Computed values

## LaRh2Zn5 [Immm], In substituting for Zn (9-fold site), 1 in 20
r²SCAN+SOC results
density of states within about 0.4 eV of the Fermi level: 0.455 states/eV per atom

## In2AlN2As [P3m1], Se substituting for As, 1 in 4
MGGAC results
density of states within about 0.4 eV of the Fermi level: 0.063 states/eV per atom

## TaRuNi4 [F-43m]
DFT (PBEsol) results
density of states within about 0.4 eV of the Fermi level: 1.258 states/eV per atom
spin polarisation near the Fermi level: -10.01 %
largest spin moment on one atom: 0.293 μB

## orthorhombic Sn6PbGeSi4 [#21]
DFT (PBEsol) results
remark: doubtful: it relaxed to a cell whose proportions differ from the given one's by over 8%
density of states within about 0.4 eV of the Fermi level: 0.080 states/eV per atom
energy of mixing from Sn3GeSi2 and Sn3PbSi2 in the I-4m2 structure: 4.667 meV/atom

## tetragonal ordered Mg0.5Zn0.5La2 [#123], Mg(Zn)^{0} defect, calculated in a cell of 24 atoms
DFT (LDA) results
density of states within about 0.4 eV of the Fermi level: 1.153 states/eV per atom

## A15 V3Pd, Mo(V) defect, 16.7% Mo doping
hybrid DFT (HSE06) results
density of states within about 0.4 eV of the Fermi level: 0.738 states/eV per atom

## tetragonal Ti2Co [#140], V(Co)^{0} defect, calculated in a cell of 24 atoms
DFT (r2SCAN) results
density of states within about 0.4 eV of the Fermi level: 1.323 states/eV per atom

## cubic LaPd7 [#225], La(i)^{0} defect, calculated in a cell of 32 atoms
DFT (r2SCAN) results
density of states within about 0.4 eV of the Fermi level: 0.577 states/eV per atom

## EuCoGe3 [I4mm], Sb substituting for Ge (6-fold site), 1 in 15
DFT (r2SCAN) results
density of states within about 0.4 eV of the Fermi level: 1.147 states/eV per atom
spin polarisation near the Fermi level: 69.19 %
net spin moment of the cell: 33.63 μB
largest spin moment on one atom: 6.768 μB

## Ti2NbCo6Pt3 [Pm]
r²SCAN+rVV10 results
density of states within about 0.4 eV of the Fermi level: 0.755 states/eV per atom

## tetragonal HfIn2 [#123]
DFT (r2SCAN) results
density of states within about 0.4 eV of the Fermi level: 0.654 states/eV per atom

## rhombohedral Hf6TiN7 [#166], Zr(Hf) defect (site 1 of 3), 16.7% Zr doping
vdW-DF-cx results
density of states within about 0.4 eV of the Fermi level: 0.322 states/eV per atom

## tetragonal TaNi [#123], Ta(Ni)^{0} defect, calculated in a cell of 32 atoms
BEEF-vdW results
density of states within about 0.4 eV of the Fermi level: 0.934 states/eV per atom

## Co4Hf2SiGe3 [Amm2]
HISS+SOC results
density of states within about 0.4 eV of the Fermi level: 0.286 states/eV per atom

## B2 PdAl [#221], Ga(Pd) defect, 12.5% Ga doping
hybrid DFT (HSE06) results
density of states within about 0.4 eV of the Fermi level: 0.223 states/eV per atom

## hexagonal ZrNiGa [#189]
DFT (PBEsol) results
density of states within about 0.4 eV of the Fermi level: 0.502 states/eV per atom

## tetragonal MgLaGa2Al [#119], Al(Mg)^{0} defect, calculated in a cell of 25 atoms
OFR2 results
density of states within about 0.4 eV of the Fermi level: 0.441 states/eV per atom

## tetragonal Cr8B3C [#89]
DFT (r2SCAN) results
density of states within about 0.4 eV of the Fermi level: 0.770 states/eV per atom
energy of mixing from Cr2B and Cr2C in the I4/mcm structure: -5.024 meV/atom

## tetragonal NbSi4C5 [#119]
DFT (PBEsol) results
density of states within about 0.4 eV of the Fermi level: 0.279 states/eV per atom

## trigonal Nb5WC3N3 [#156]
r²SCAN+SOC results
density of states within about 0.4 eV of the Fermi level: 0.359 states/eV per atom

## tetragonal YTaGe [#139]
HSE12 results
density of states within about 0.4 eV of the Fermi level: 0.602 states/eV per atom

## orthorhombic WSiGe [#38]
DFT (r2SCAN) results
density of states within about 0.4 eV of the Fermi level: 0.337 states/eV per atom

## hexagonal Ir3Co11 [#187], Au(Ir) defect (site 1 of 2), 16.7% Au doping
DFT (PBEsol) results
density of states within about 0.4 eV of the Fermi level: 1.135 states/eV per atom
spin polarisation near the Fermi level: -27.79 %
net spin moment of the cell: 35.41 μB
largest spin moment on one atom: 1.689 μB

## MgLaNi4 [F-43m]
DFT (LDA) results
density of states within about 0.4 eV of the Fermi level: 0.831 states/eV per atom

## hexagonal Ag2Sn [#189], Pb(Ag) defect (13-fold site), 1 in every 18 substituted
r²SCAN+SOC results
density of states within about 0.4 eV of the Fermi level: 0.311 states/eV per atom

## tetragonal Sr2Pt4NiSi3 [#115]
HISS results
density of states within about 0.4 eV of the Fermi level: 0.436 states/eV per atom

## Ge6Si5C [Pmm2], Al substituting for Si (site 2 of 5), 1 in 20
DFT (LDA) results
density of states within about 0.4 eV of the Fermi level: 0.100 states/eV per atom

## A15 V3Au, Ag(V) defect, 1 in every 24 substituted
DFT (PBEsol) results
density of states within about 0.4 eV of the Fermi level: 1.278 states/eV per atom

## MnPt3Ni8 [P2/m], neutral Ni vacancy (site 5 of 5), 24-atom cell
DFT (r2SCAN) results
density of states within about 0.4 eV of the Fermi level: 0.978 states/eV per atom
spin polarisation near the Fermi level: -60.66 %
net spin moment of the cell: 21.82 μB
largest spin moment on one atom: 3.890 μB

## monoclinic LaZr2CrN4 [#11]
MS1 results
density of states within about 0.4 eV of the Fermi level: 0.410 states/eV per atom

## Pt4S4Se3Te [P3m1]
r²SCAN+rVV10 results
density of states within about 0.4 eV of the Fermi level: 0.152 states/eV per atom

## tetragonal AgCu2I4 [#82], Ag(Cu)^{0} defect (site 2 of 2), calculated in a cell of 35 atoms
r²SCAN+rVV10 results
density of states within about 0.4 eV of the Fermi level: 0.698 states/eV per atom